Calculated properties

1. gas-phase reaction HfI4 + cyclo[NHSiH2NHSiH2] → Hf(cyclo[NSiH2NHSiH2])I3 + HI, second reactant: a molecular model of a silazane ring of two Si; surface modeled: silicon nitride: ωB97M-V//ωB97X-D3(BJ) (remark: not checked against measurements; a structure keeps a stray imaginary mode) enthalpy of reaction at 298 K 18.7 kJ mol⁻¹, Gibbs free energy change for the reaction at 100 °C and 1 bar 16.9 kJ mol⁻¹, Gibbs free energy change for the reaction at 200 °C and 1 bar 16.7 kJ mol⁻¹, Gibbs free energy change for the reaction at 300 °C and 1 bar 16.5 kJ mol⁻¹, Gibbs free energy change for the reaction at 400 °C and 1 bar 16.3 kJ mol⁻¹
2. otherwise H-covered Si(001)-2×1, reaction F* + H* → HF(g) (recombinative desorption) at the two atoms of one dimer (Si-F and Si-H), 2.36 nm² cell: r2SCAN+rVV10 change in slab dipole per cell along the outward normal from before to after the step, once any volatile product has left 0.06 e Å
3. copper (space group Fm-3m), substitutional Mg-S pair (both on Cu sites), separated by 4.40 Å, their lattice sites by 4.37 Å, 2 host atoms adjacent to both, 108-site supercell: r2SCAN (remark: this method missed its lab check on indium's pairs in Cu and Ag) binding energy (positive for attraction) 0.004 eV
4. interstitial H in amorphous In-Ga oxide (In:Ga = 1:2), 180-atom sample no. 4, Fermi level at the conduction band minimum, against ½H2: HSE06 (relaxed in HSE06) (remark: a learned potential made the glass; the activation energy is too high, to judge by measurements) E_f + E_m (lowest formation energy, long-range migration barrier), q = +1 0.54 eV
5. Ge-O bond cleavage in Ge(OH)3-OH by HF in aqueous solution, microsolvated by 3 extra waters, 1 mol/L etchant, associative route: PBE0-D3(BJ)/SMD//B3LYP-D4 (remark: this method missed its lab check; in ωB97M-V/SMD it lies below a neighboring minimum, so is no barrier from that side) free energy of the hydrogen-transfer transition state TS2 with respect to the isolated reactants at 25 °C 11.4 kJ mol⁻¹
6. amorphous InGaZnO4 of low density (5.24 g/cm³), O atom (bonded to 3 In and 1 Ga; 3.27 Å from the defect) at interstitial H (charge -1; as a hydroxyl; nearest metals Zn at 2.4 Å, In at 2.7 Å, Zn at 2.8 Å, In at 2.9 Å and In at 2.9 Å): LAK on r2SCAN geometries (remark: such values missed their lab check; a learned potential made the glass; it may ionize in a larger cell; metals trap two of the electrons, and in HSE06 such forms are almost never as stable as charge +1) ¹⁷O quadrupolar coupling constant C_Q 2.27 MHz
7. amorphous In-Ga-Zn oxide (In:Ga:Zn = 2:1:3), In atom (bonded to 6 O; 2.15 Å from the defect) at an O vacancy (charge +2; the missing O was bonded to 2 In, 1 Ga and 1 Zn; nearest metals In at 2.2 Å, Ga at 2.3 Å, In at 2.3 Å, Zn at 2.9 Å and Zn at 3.4 Å): r2SCAN (remark: not checked against measurements; a learned potential made the glass; includes a lasting rearrangement of the glass; without the cell's charged background, about 0.2 eV higher per unit of positive charge; with the core hole its sign may differ) initial-state In 1s binding energy relative to the average for indium in the defect-free film -0.14 eV, initial-state In 1s core-level binding energy shift relative to the same atom in the defect-free structure -0.34 eV
8. the gas-phase oxidative addition Ru(CO)3 + SiH2Cl2 → Ru(SiH2Cl)Cl(CO)3: ωB97X-D3(BJ) q(Ru) (Hirshfeld, product) 0.23 e
9. wurtzite GaN (space group P63mc), vacancy of N, in its lowest form at each charge: r2SCAN (remark: not checked against measurements) charge-state +1 relaxation volume, Fermi level pinned to the valence band edge -0.8 Å^3, relaxation volume in charge state +1 with the Fermi level at the conduction band minimum 4.9 Å^3, slope of defect formation energy vs. (001) biaxial tensile strain, charge state +1, Fermi level at VBM -9 meV/%, slope of defect formation energy vs. tensile strain, uniaxial stress along [100], charge +1, Fermi level at the valence band edge -3 meV/%
10. alpha-calcium difluoride, Zr-for-Ca substitution (ZrCa): HSE06 300 K emission peak width (FWHM) for capture of a VBM hole by the +1 charge state 0.81 eV
11. (110) surface of molybdenum carrying 5.4 Cl per nm² on the terrace, etch step *MoOCl2 + *Cl → MoOCl3(g) (the Mo is an adatom, and takes Cl from the terrace), 1.12 nm^2 surface supercell: rev-vdW-DF2//r2SCAN+rVV10 (remark: not checked against measurements) ΔE_r to the lowest-energy adsorbed product found -0.05 eV
12. SiO2 (amorphous, surface OH: 4.1 nm⁻²), band of the antisymmetric Si-Cl stretch of Cl bonded to Si (one mode per cell) at the reacting site after the step O-H* + SiHCl3 → O-SiHCl2* + HCl, supercell cross-section 1.5 nm²: PBEsol (remark: not checked against measurements; one small patch, and a learned potential made the glass; the product may have lower forms) infrared band strength per cell for out-of-plane polarisation 29 km/mol